Calculated properties

Formula; Symmetry; Case; Method; Remark; Result
NbGeSb(100) surface; No. 129; film thickness 3.7 Å; DFT (PBE); -; density of states within about 0.2 eV of the Fermi level 1.007 states/eV per atom
WTiN2(10-10) surface; No. 164; film thickness 9.9 Å; DFT (PBEsol); -; density of states within about 0.2 eV of the Fermi level 0.373 states/eV per atom
CuBi; P63/mmc; (11-20) surface, 8.7 Å film; DFT (PBE); -; density of states within about 0.2 eV of the Fermi level 0.344 states/eV per atom
titanium digermanide (TiGe2); No. 71; -; DFT (PBE); -; "density of states within about 0.2 eV of the Fermi level 0.550 states/eV per atom; mean Fermi velocity 5.605 10⁵ m/s"
orthorhombic TiNiSi; Pnma; (100) surface, 12.3 Å film; DFT (PBE); -; density of states within about 0.2 eV of the Fermi level 0.600 states/eV per atom
NiCu; -; (001) film, thickness ≈ 8 Å, indexed as {311} in the underlying cubic cell, Ag substituted for the outermost Cu; DFT (PBE); -; "density of states within about 0.2 eV of the Fermi level 1.011 states/eV per atom; spin polarisation near the Fermi level -52.68 %; largest spin moment on one atom 0.403 μB"
AuIn; No. 123; -; DFT (PBEsol); -; "density of states within about 0.2 eV of the Fermi level 0.274 states/eV per atom; mean Fermi velocity 12.57 10⁵ m/s"
LiAg2; P2/m; (001) surface, 20.7 Å film; PBE+D3; -; density of states within about 0.2 eV of the Fermi level 0.285 states/eV per atom
HfZrVTe6; No. 8; sheet, 1 monolayer; r2SCAN meta-GGA; -; "density of states within about 0.2 eV of the Fermi level 0.343 states/eV per atom; spin polarisation near the Fermi level 49.00 %; largest spin moment on one atom 1.834 μB"
cobalt aluminide (CoAl); -; (110) film, ~10 Å thick, outermost Al replaced by Pt; DFT (PBEsol); -; "density of states within about 0.2 eV of the Fermi level 0.978 states/eV per atom; spin polarisation near the Fermi level -46.15 %; largest spin moment on one atom 1.368 μB"
HfTiN; Cmmm; (010) surface, 11.2 Å film; r²SCAN+rVV10; -; density of states within about 0.2 eV of the Fermi level 0.762 states/eV per atom
ordered PdGe0.5Si0.5(100) surface; No. 31; film thickness 5.2 Å; DFT (PBEsol); doubtful; density of states within about 0.2 eV of the Fermi level 0.364 states/eV per atom